Calculated properties

Crystal, Case, Functional, Remark, Segregation energy from its most stable site in bulk Ru (negative if bound) (most stable site) [eV]
hcp Ru (10-12)[1-210] symmetrical tilt grain boundary containing Ta, 1.46 solute atoms per nm², RPBE, the same calculation in r2SCAN missed its lab check, -0.48